Task: estimate the HSE06 ΔSCF on r²SCAN+rVV10 geometries result for a surface Hf atom (bonded to 6 O, and to Cl of the adsorbate; 1.8 Å below the adsorbate-free surface's top heavy atom; one of 2 alike) beside intact adsorbed GaCl3 on hydroxyl-covered monoclinic HfO2(-111) with OH densities of 2.3 nm⁻² (terminal) and 2.3 nm⁻² (bridging) (surface coverage 0.76 nm⁻²) (remark: its lab check passed, but had no case like this; its calibration, in a metal, may not carry over; less sure for a transition metal in a compound).
Answer: core-level Hf 4f7/2 binding energy (from the vacuum level of the adsorbate-free surface, calibrated to one measured line) 21.41 eV